Computed values

HSE gives Sc_Be in bromellite (BeO) (remark: this method missed its lab check) a highest thermodynamically stable charge state of 1 e.
dielectric-dependent range-separated hybrid r2SCAN gives F_S in free-standing monolayer 2H-MoS2 under 2% biaxial compressive strain a q_max (stable charge states) of 1 e and a q_min (stable charge states) of -1 e.
DD-RSH-CAM predicts that Fe_Si in Si2CN4 [Aea2] (remark: the carriers may be the host's own; a charge may not be stable; this method missed its lab check) has a highest thermodynamically stable charge state of 2 e.
HSE gives Bi on Al's site in Al2SbAs [P-4m2] (an ordered alloy) (remark: a further charge may be stable; a charge may not be stable) a highest thermodynamically stable charge state of 2 e.
HSE predicts that Ti_Ge in ordered Ge0.25Si0.75 [P-4m2] (alloy with ordered site occupancies) (remark: this method missed its lab check) has a highest thermodynamically stable charge state of 0.00 e and a q_min (lowest stable charge state) of -1 e.
HSE predicts that Co_Ba in rhombohedral BaTiO3 (remark: a further charge may be stable; this method missed its lab check) has a highest thermodynamically stable charge state of 3 e and a q_min (lowest stable charge state) of -1 e.
r2SCAN with HSE06 band edges predicts that Cl on S's site in zinc-blende ZnS [F-43m] (remark: a charge may not be stable; a further charge may be stable; this method missed its lab check) has a highest thermodynamically stable charge state of 1 e and a q_min (lowest stable charge state) of -1 e.
r2SCAN with HSE06 band edges gives Mo_Zn in ordered ZnSe0.25S0.75 [P-43m] (alloy with ordered site occupancies) a highest thermodynamically stable charge state of 2 e and a q_min (lowest stable charge state) of -1 e.